- Ir(211) with adsorbed Ir(CH2CHCH)(CO)3: RPBE//rev-vdW-DF2 (remark: the same calculation in rev-vdW-DF2 missed its lab check; some starts fell apart, so it may be short-lived) formation energy (against Ir(s), CH4(g), H2O(g) and H2(g)) 7.79 eV